Calculated properties

The B-F pair (interstitial B and F off-centre on a vacant Mo site) in Mo (Im-3m) (108-site supercell, 2.26 Å apart, sharing no host neighbours, B beside 5 Mo, F beside 5 Mo) was studied in DFT-r2SCAN, where its change in the relaxation volume on pairing equals -6.0 Å³, its largest displacement of a host atom equals 0.18 Å, its Bader charge of B equals -0.73 e, its shortest B-Mo distance equals 2.24 Å, its Bader charge of F equals -0.81 e and its shortest F-Mo distance equals 2.10 Å. The substitutional Mn-Mn pair on Ru sites in elemental ruthenium (Ru) (P63/mmc, No. 194) (supercell size 96 sites, actual separation 2.71 Å, lattice-site separation 2.71 Å, 4 shared neighboring host atoms, ↑↓ spin configuration) was studied in DFT-r2SCAN, where its change in the relaxation volume on pairing equals 0.1 Å³, its largest displacement of a host atom equals 0.02 Å, its Bader charge of Mn equals 0.65 e, its shortest Mn-Ru distance equals 2.64 Å and its displacement of Mn off the lattice site equals 0.01 Å.